{"formula": "originally pristine β-phase Si₃N₄(101̄0) surface that has adsorbed 6.8 HF per square nanometer", "case": "removal of one surface atom as SiF4(g), 1.32 nm^2 surface supercell", "xc": "rev-vdW-DF2//r2SCAN+rVV10", "remark": "not checked against measurements; a rebuilt layer, which a real surface needn't reach; an upper bound", "energy cost of removal at the easiest site found, with any ligands abstracted from the surface [eV]": 5.18}
{"formula": "the reaction SiF2I2* → SiF2I* + I* on Ni/Si-terminated NiSi(111)", "xc": "harmonic transition-state theory on RPBE//rev-vdW-DF2", "remark": "the reactant is unbound in this method, so this means little", "log10 k_f(200 °C) in s⁻¹": 9.4, "log10 k_f(300 °C) in s⁻¹": 10.0, "log10 k_f(400 °C) in s⁻¹": 10.4}
{"formula": "interstitial N₂ in a-InGaZnO₄ (cooling rate 3 K/ps)", "case": "E_F = E_CBM, with respect to N₂(g), site bordering a void, geometry at charge 0: N₂ molecule, both N atoms without metal bonds", "xc": "r2SCAN", "remark": "a learned potential made the glass; not checked against measurements; without dispersion; one site in one model", "defect formation energy, q = 0 [eV]": 1.18}
{"formula": "the reaction CH2CCH* → CHCCH* + H* on N-terminated ε-TaN(10-11)", "xc": "r2SCAN+rVV10//rev-vdW-DF2", "remark": "not checked against measurements", "reaction energy for separately adsorbed reactants and products [eV]": 0.30}
{"formula": "β-Ga2O3", "sg": "C2/m", "case": "Ge on Ga's site next to a vacancy of Ga, charge -1, spin 1/2, on the Ga site with 4 O at a mean 1.84 Å and the Ga site with 4 O at a mean 1.84 Å, about Cs symmetry, nucleus: Ga with 6 O at 1.91 to 2.12 Å, 2.01 Å from the atom with the most spin", "xc": "HSE06", "remark": "this charge is never the stable one; the isotropic part lacks core polarization", "isotropic hf interaction constant a of ⁶⁹Ga [MHz]": -79.2, "axial hyperfine coupling constant b of ⁶⁹Ga (with A∥ = a + 2b) [MHz]": 0.72}
{"formula": "tungsten disilicide", "sg": "#139", "case": "C11b, uniaxial tension along [100] superimposed on a constant 4 GPa hydrostatic pressure, remaining stresses relaxed, stress and strain zeroed at the hydrostatic state", "xc": "r2SCAN", "remark": "past the first instability in r2SCAN", "ε_trans (⊥ load, ⊥ [010]) at ε_axial = +15% [%]": -1.6, "ε_trans (⊥ load, ⊥ [010]) at ε_axial = +16.2% [%]": -1.7, "ε_trans (⊥ load, ⊥ [010]) at ε_axial = +17.5% [%]": -1.6}
{"formula": "hydroxylated (0001) surface of α-Al₂O₃ with a bridging OH density of 15.3 nm⁻²", "case": "adsorbed product of the step OH* + EtSH → SEt* + H2O, surface concentration Γ = 0.73 nm⁻²", "xc": "r2SCAN on r2SCAN+rVV10 geometries", "remark": "the product may have lower forms", "vacuum level (VL) shift due to the adsorbate, referenced to the adsorbate-free surface [eV]": 0.49}
{"formula": "aqueous SiH2(OH)-SiH(SiH3)2", "case": "before any attack on the bond shown by the dash", "xc": "B3LYP-D4/C-PCM", "d(Si–Si) for the bond to the leaving group [Å]": 2.350}